1. ScGaN2 (space group P4/mmm): PBE (remark: doubtful: it includes the strain energy of another functional's geometry) energy of mixing ΔE_mix (reference states: ScN and GaN, both in space group Fm-3m) 85.03 meV per atom